First-principles data

| crystal | case | functional | remark | log10 of the uptake rate on Cu(111) over that on SiO2 (150 °C) | log10 of the uptake rate on Cu(111) over that on SiO2 (250 °C) | log10 of the uptake rate on Cu(111) over that on SiO2 (350 °C) |
|---|---|---|---|---|---|---|
| clean (111) surface of copper in comparison with amorphous SiO2 bearing 4.1 OH per square nanometer | initial uptake of (cyclopentadienyl)tris(dimethylamido)hafnium after the inhibitor 1-hexyne (100 Pa; a layer with a one-molecule gap in each cell wherever it stays), precursor at 10 Pa | transition-state theory on rev-vdW-DF2//r2SCAN+rVV10 (no better than guessing on published processes) | this method missed its lab check on sticking probabilities; first steps on ideal surfaces, not a film's selectivity; one patch of a glass that a learned potential made; the slab has a lower form; this approach missed its lab check on selectivity; uptake on Cu(111) is rough | -1.6 | -32.0 | -27.9 |